First-principles data

| Crystal | Case | Method | Remark | Result |
|---|---|---|---|---|
| the gas-phase dissociative ionization e⁻ + IrF4 → IrF3 + F⁺ + 2 e⁻ | - | r²SCAN-D4//ωB97X-D3(BJ) | not checked against measurements | thermodynamic energy threshold E_thr at 0 K 21.81 eV |
| amorphous InGaZnO4 of low density (4.75 g/cm³) | In atom (neighbours O at 2.01, 2.03, 2.07 and 2.10 Å; nearest metal Ga at 3.30 Å; 4.75 Å from the defect) at an O vacancy holding one H (charge 0; as H on metal; the missing O was bonded to 2 In and 1 Ga; nearest metals Ga at 1.7 Å, In at 2.7 Å, Zn at 3.3 Å, Ga at 3.3 Å and In at 3.4 Å) | HSE06 on r²SCAN geometries | a learned potential made the glass | s-projected atomic spin population (PAW sphere) 0.002 electrons; p component of the local spin magnetization in the PAW sphere 0.000 electrons; net spin of d character in the atom's projector augmented-wave sphere 0.000 electrons |
| the aqueous cleavage of the Si-Br bond of Si(SiH3)3-Br (a cluster model of silicon after a halogen's etch) by F⁻ | 3 further explicit waters, etchant at 1 mol/L, associative path | r²SCAN-D4/SMD//B3LYP-D4 | this method missed its lab check; the change with temperature is unreliable; rough, as its top isn't a saddle | per-bond log10 TST rate (rate in s⁻¹) for 1 M etchant at T = 80 °C 3.7 |
| tetragonal ZrO₂ (P42/nmc) whose O sites are 4.69% vacant, uncompensated | supercell of Zr₃₂O₆₁, σ_ij = 0 for all components | r2SCAN | not checked against measurements | mean high-frequency relative permittivity 5.83 |